Task: estimate the r2SCAN result for monoclinic ordered GeSe$_{0.5}$Te$_{0.5}$ (space group Cm).
Answer: smallest interatomic separation 2.609 Å

Task: estimate the PBE result for SnSi2O6 (space group C2/c).
Answer: smallest interatomic separation 1.621 Å